Crystal, Space group, Case, Theory, Computed band-gap energy [eV]
HBr phase III, Cmc21, at 0.5 GPa, GW (G0W0@PBE), 7.27